First-principles data

Crystal; Method; Remark; Reaction energy for separately adsorbed reactants and products [eV]
H loss from cyclo[CH₂CH₂CH₂CHCH]* to the surface, giving cyclo[CH₂CH₂CHCHCH]* + H*, on Ir(100); optB88-vdW//rev-vdW-DF2; not checked against measurements; -0.39